Simulation summary

Task: estimate the HSE result for interstitial Zr in diamond cubic Si (Fd-3m) (charge +2, spin 1, about C3v symmetry, nucleus: Zr with 10 Si at 2.52 to 2.85 Å, part of the defect and with the most spin).
Answer: net spin within the atom's Voronoi cell 0.686 electrons, Ns↑ − Ns↓ in the atom's PAW sphere 0.041 electrons and d-orbital spin population in the atom's PAW sphere 0.415 electrons

Task: estimate the PBEsol on HSE06 geometries result for an Al_Si-C_Si pair in alpha-quartz silica (charge +1, spin 1, about C1 symmetry, nucleus: Si with 4 O at 1.59 to 1.68 Å, 4.41 Å from the atom with the most spin).
Answer: net spin within the atom's Voronoi cell -0.006 electrons

Task: estimate the r²SCAN on HSE06 geometries result for an As_Si-V_C pair in 4H-silicon carbide (4H polytype, charge +2, spin 1/2, on the hexagonal site of C and the hexagonal site of Si, about C3v symmetry, nucleus: C with 4 Si at 1.84 to 1.91 Å, 4.74 Å from the atom with the most spin, mean of 3 alike).
Answer: net spin within the atom's Voronoi cell 0.031 electrons

Q: What does DD-PBE0 on HSE06 geometries give for the Fe_Hf defect in monoclinic hafnium oxide (P21/c) (charge -1, spin 5/2, about C1 symmetry, nucleus: Fe with 6 O at 1.96 to 2.30 Å, part of the defect and with the most spin)?
A: The net spin within the atom's Voronoi cell is 4.286 electrons.

Q: What does r²SCAN on HSE06 geometries give for B on Si's site next to B on Si's site in beta-Si3N4 (P63/m) (charge -1, spin 1/2, about Cs symmetry, nucleus: Si with 4 N at 1.73 to 1.81 Å, 1.81 Å from the atom with the most spin)?
A: The net spin within the atom's Voronoi cell is 0.003 electrons.